Calculated properties

We ran rev-vdW-DF2 on CpH adsorbed on Ru(0001), with a full layer of H in fcc hollows (coverage 0.99 per nm², intact) (remark: not checked against measurements) and found that its adsorption energy (negative if bound) is -0.45 eV.
We ran scalar-relativistic Hartree-Fock on an isolated neutral Ag–Pb atom pair (collision: head-on, energy: CM frame, electronic state: lowest found) (remark: not checked against measurements) and found that its distance of closest approach (at 300 eV) is 1.024 Å, its distance of closest approach (at 1000 eV) is 0.765 Å and its distance of closest approach (at 3000 eV) is 0.562 Å.
When the process e⁻ + Ti(NH3) → Ti⁻ + NH3 (DEA, gas phase) is calculated with ωB97M-V//ωB97X-D3(BJ) (remark: not checked against measurements), the thermochemical threshold energy at 0 K is 0.56 eV.
We ran r²SCAN+rVV10 on Ca and Zr co-doped wurtzite GaN (8.33% and 8.33% of cation sites, respectively) ((0001) film, in-plane biaxial strain -2%, a single quasi-random Ga40Ca4Zr4N48 configuration) and found that its density is 5.862 g/cm³, its effective polar phonon frequency (perpendicular to c) is 544 cm-1 and its effective polar phonon frequency (along c) is 493 cm-1.
When a vacancy of O next to a vacancy of O in monoclinic HfO2 [P21/c] (charge +1, spin 1/2, on the O site with 4 Hf at a mean 2.20 Å and the O site with 3 Hf at a mean 2.08 Å, about C1 symmetry, nucleus: Hf with 7 O at 2.04 to 2.25 Å, 3.39 Å from the atom with the most spin) is calculated with PBEsol on HSE06 geometries (remark: hardly checked against measurements for such a metal; the orbital term is left out, and may be large; the isotropic part lacks core polarization), the isotropic ¹⁷⁷Hf hyperfine coupling a is 11.5 MHz and the axial ¹⁷⁷Hf hyperfine coupling b (A∥ = a + 2b) is 0.30 MHz.
We ran B3LYP-D4/C-PCM on the first intermediate in the aqueous cleavage of the Si-N bond of SiF2-NH in the ring SiF2NH(SiH2NH)2 (a cluster model of silicon nitride) by acid hydrolysis with H3O⁺ (3 further explicit waters, etchant at 1 mol/L, associative path; at this point: adduct) and found that its Si-N distance (bond to the leaving group) is 1.741 Å, its Si-O distance (new bond) is 1.724 Å and its angle between the new bond and the bond to the leaving group is 122 degrees.
We ran rev-vdW-DF2 on the reaction Al(CH3CH(CH2)CH3)3Cl* + Ti(CH3)Cl2* → Al(CH3CH(CH2)CH3)2Cl* + Ti(CH3CH(CH2)CH3)(CH3)Cl2* on Al-terminated γ-TiAl(110) (remark: this method missed its lab check) and found that its activation barrier from the separately adsorbed reactants is 0.86 eV.
When the reaction Mo(CO)6 → Mo(CO)5* + CO at a full inhibitor layer of butylamine (bound by BuNH2 + OH* → C4H10N* + H2O; 3.6 per nm²) on amorphous Al2O3 with 7.2 OH/nm² (slab cell with a surface area of 1.11 nm²) is calculated with r²SCAN+rVV10 (remark: an unconfirmed saddle; one patch of a glass that a learned potential made; the slab has a lower form), the reacting Mo-O distance at the transition state is 2.79 Å and the reacting Mo-C distance at the transition state is 2.91 Å.